Simulation summary

When InBP2 [P3m1] (+3% uniaxial strain along [0001]) is calculated with DFT (PBEsol), the density of states within about 0.2 eV of the Fermi energy is 0.211 states/eV per atom, the ⟨vF⟩ is 4.399 10⁵ m/s, the E_strain is 10.41 meV/atom and the uniaxial normal stress (compression negative) is 5.700 GPa.

We ran PBE+rVV10L on TaW5 [Cmmm] and found that its density of states within about 0.2 eV of the Fermi energy is 0.383 states/eV per atom.